First-principles data

| Compound | Space group | Functional | Shear modulus μ [GPa] | E [GPa] |
|---|---|---|---|---|
| ZrNb2C2 | C2/c | DFT (PBEsol) | 116 | 294 |
| V3CP | Cmcm | DFT (PBEsol) | 127 | 325 |
| Zr-Pt compound Zr5Pt3 | P63/mcm | DFT (r2SCAN) | 43 | 117 |
| Mg2Ni2H5 (magnesium nickel hydride) | P4/mmm | DFT (PBEsol) | 31 | 85 |